{"compound": "C", "space_group": "Fd-3m", "method": "GLLB-SC", "theoretical band gap [eV]": 5.4, "observed": "band gap = 5.4 eV (diamond, 0 K)"}